First-principles data

Sc2Mn3Rh (No. 194) by r2SCAN meta-GGA → lead of the lowest order, collinear or not, over parallel spins 164 meV per magnetic atom
Mn3Fe2WO9 (No. 185) by r2SCAN meta-GGA → lead of the lowest order, collinear or not, over parallel spins 150 meV per magnetic atom
Fe2IrTcO8 (No. 3) by r2SCAN meta-GGA → lead of the lowest order, collinear or not, over parallel spins 133 meV per magnetic atom
YMnSi (No. 129) by r2SCAN meta-GGA → lead of the lowest order, collinear or not, over parallel spins 164 meV per magnetic atom